DFT results

Task: estimate the r2SCAN+rVV10, from the Fermi surface result for Bi1 Ru2 Y5 (I4/mcm).
Answer: mean intraband plasma frequency 2.46 eV

Task: estimate the r2SCAN, from the Fermi surface result for Mo1 N2 Sc1 (P6_3/mmc).
Answer: mean intraband plasma frequency 4.23 eV

Task: estimate the r2SCAN, from the Fermi surface result for AgZn3 (Pmm2).
Answer: mean intraband plasma frequency 8.71 eV

Task: estimate the r2SCAN, from the Fermi surface result for B2 Nb1 Ta2 (Cmmm).
Answer: mean intraband plasma frequency 4.74 eV

Q: What does r2SCAN, from the Fermi surface give for F3 Nb2 O3 (F-43m)?
A: The mean intraband plasma frequency is 0.25 eV.

Q: What does r2SCAN+rVV10, from the Fermi surface give for S1 Sc1 Se2 (Cmcm)?
A: The mean intraband plasma frequency is 7.33 eV.

Task: estimate the r2SCAN+rVV10, from the Fermi surface result for Ga1 Si2 Sn2 (I-4).
Answer: mean intraband plasma frequency 4.08 eV

Q: What does r2SCAN, from the Fermi surface give for Al2 Au1 Li1 (Fm-3m)?
A: The mean intraband plasma frequency is 4.75 eV.

Q: What does r2SCAN, from the Fermi surface give for ScHf2TaC4 (R-3m)?
A: The mean intraband plasma frequency is 3.50 eV.

Task: estimate the r2SCAN, from the Fermi surface result for Ge1 K3 (P1).
Answer: mean intraband plasma frequency 1.69 eV

Q: What does r2SCAN, from the Fermi surface give for Ge1 Rh1 Y1 (Pnma)?
A: The mean intraband plasma frequency is 3.04 eV.

Q: What does r2SCAN, from the Fermi surface give for N3 Re1 V5 (Cm)?
A: The mean intraband plasma frequency is 3.54 eV.

Q: What does r2SCAN, from the Fermi surface give for Ta7Nb11Te24 (P2/m)?
A: The mean intraband plasma frequency is 1.85 eV.

Task: estimate the r2SCAN, from the Fermi surface result for N1 O2 Ti2 (C2/m).
Answer: mean intraband plasma frequency 3.26 eV

Q: What does r2SCAN, from the Fermi surface give for Pa3 Pd1 Sn3 Tc2 (P-62m)?
A: The mean intraband plasma frequency is 1.98 eV.

Task: estimate the r2SCAN+rVV10, from the Fermi surface result for CrB-type SrGe (Cmcm).
Answer: mean intraband plasma frequency 2.56 eV